Sc2Ga3 (space group Cmcm); r²SCAN; magnetization M 0.10 μ_B/atom
TaAgAu (space group P4/nmm); r²SCAN (remark: metallic, and in good metals electrons carry most of the heat); electronic thermal conductivity from the Wiedemann–Franz law at 300 K 69 W/m·K; Pugh ratio (K/G) 5.19; vl 3.54 km s⁻¹; vt 1.39 km s⁻¹; average acoustic velocity 1.57 km s⁻¹; characteristic Debye temperature Θ 180 K; lower limit of lattice thermal conductivity 0.52 W/m·K